We ran r²SCAN+rVV10 on the band of the Hf-N stretch of NH2 bonded to Hf (mixed with the motion of the slab's own bonds; the higher in wavenumber of 2 such; one mode per cell) at the reacting site before the step N-HfCl(NH2)2* + NH3 → N-Hf(NH2)3* + HCl (earlier: HfCl4 binds at N-H and loses Cl as HCl, then NH3 replaces the grafted group's Cl with NH2, releasing HCl (twice)) on (0001)-oriented β-Si₃N₄ with 6.0 NH₂ and 6.0 NH surface species per nm² (1.5 nm² cell) (remark: less sure, as it couples to atoms that were held) and found that its relative contribution of the named vibration to the band is 52 %.
When N on O's site next to Si on Ge's site in rutile GeO2 in P42/mnm (charge 0, spin 1/2, about C2v symmetry, nucleus: O with 3 Ge at 1.87 to 1.90 Å, 2.88 Å from the atom with the most spin, mean of 2 alike) is calculated with HSE06 hybrid DFT, the isotropic hyperfine parameter a for ¹⁷O is 2.76 MHz, the ¹⁷O anisotropic hfi parameter (A∥ − a)/2 is 0.28 MHz, the eQV_zz/h at the ¹⁷O nucleus is 7.81 MHz, the quadrupolar asymmetry parameter ηQ is 0.20, the integrated spin magnetization in the atom's Voronoi volume is -0.004 electrons and the l = 1 component of the spin population in the atom's PAW sphere is -0.003 electrons.
When interstitial hydrogen in amorphous aluminum tin zinc oxide (Al:Sn:Zn = 1:2:4) is calculated with DD-PBE0 (remark: a learned potential made the glass; not checked against measurements; a larger cell would probably lower r2SCAN's barrier at some sites), the site-to-site standard deviation of the minimum single-hop barrier from metal-bound H to a hydroxyl, q = -1 is 0.38 eV.
We ran r2SCAN meta-GGA on Mg on Hf's site in monoclinic HfO2 in P21/c (charge +1, 1 unpaired electron) (remark: rough, as a distortion around the defect is nearly unstable) and found that its on-site spring constant k_min of magnesium in the most compliant direction is 7.4 eV/Å², its on-site IFC of Mg (intermediate axis) is 10.9 eV/Å² and its on-site force constant of Mg along the stiffest direction is 14.8 eV/Å².